First-principles data

## beta-Ga₂O₃ (C2/m), Be_Ga–Cl_O, charge +2, on the O site with 3 Ga at 1.84 to 1.94 Å and the Ga site with 4 O at 1.84 to 1.87 Å, atom: Cl with 1 O at 1.69 Å, 1 Be at 2.31 Å and 1 Ga at 2.53 Å, part of the defect
r2SCAN meta-GGA results
remark: the ground state's spin is unsure
ground-state Bader charge of Cl: 0.08 e

## bare monoclinic HfO2(-111), Cl atom (bonded to Ta; Cl-Ta 2.32 Å) of intact adsorbed TaCl5, coverage 0.76 per nm²
r2SCAN on r2SCAN+rVV10 geometries results
ground-state Bader charge of Cl: -0.53 e
Cl Bader charge (core-hole state, incl. hole charge): 0.10 e
Bader electrons gained by the adsorbate upon core-hole creation (overestimates the charge transfer): 0.25

## bare Pt(111), Cl atom (in ClF; bonded to F, and to Pt of the surface) of reacted ClF3 (split into ClF (on Pt) and 2 × F (on Pt)), coverage 0.94 per nm²
r2SCAN on r2SCAN+rVV10 geometries results
remark: other products may be lower
ground-state Bader charge of Cl: 0.48 e
Cl Bader charge (core-hole state, incl. hole charge): 0.49 e
Bader electrons gained by the adsorbate upon core-hole creation (overestimates the charge transfer): 0.94

## single Cl atom inserted into amorphous Ti₄₂Si₈N₅₀, in one cell, at the most stable site, with nearby atoms Ti 2.45, Ti 2.50, Ti 2.56, Ti 2.60, N 2.78, Si 2.81 Å away
r2SCAN meta-GGA results
remark: a most stable site has a host atom moved to another place, and a lower one may have been missed; a learned potential made the glass
net Bader charge of the chlorine atom: -0.77 e
partial atomic volume Ω_Cl (rough estimate): -0.2 Å3
largest displacement of any host atom (here N): 3.16 angstrom

## bare Si0.5Ge0.5(100), with buckled dimers (p(2×2)), Cl atom (bonded to Si of the surface) of reacted SiCl4 (split into Cl3Si (on Ge) and Cl (on Si)), coverage 0.82 per nm²
r2SCAN on r2SCAN+rVV10 geometries results
remark: one random arrangement of the alloy; other products may be lower
ground-state Bader charge of Cl: -0.76 e
Cl Bader charge (core-hole state, incl. hole charge): -0.03 e
Bader electrons gained by the adsorbate upon core-hole creation (overestimates the charge transfer): 0.19

## clean Al(111), Cl atom (bonded to Mo) of intact adsorbed MoCl5, coverage 0.91 per nm²
r2SCAN on r2SCAN+rVV10 geometries results
remark: may be in another magnetic state
ground-state Bader charge of Cl: -0.49 e

## clean Ir(111), Cl atom (in Cl4Mo; bonded to Mo) of the adsorbed product of the step MoCl5 → MoCl4* + Cl*, coverage 0.98 per nm²
r2SCAN on r2SCAN+rVV10 geometries results
remark: the product may have lower forms
ground-state Bader charge of Cl: -0.50 e
Cl Bader charge (core-hole state, incl. hole charge): 0.04 e
Bader electrons gained by the adsorbate upon core-hole creation (overestimates the charge transfer): 0.80

## RuO₂ (P4₂/mnm), Cl hopping between interstitial positions, at rest Cl takes a site of O and pushes that atom out, at the highest saddle for diffusion along [001], Cl next to 5 O and 3 Ru, host O displaced off the lattice sites
r2SCAN meta-GGA results
remark: run without spin, though r2SCAN would give the crystal moments
Cl Bader charge: -0.01 e
Cl Bader volume: 12.5 Å3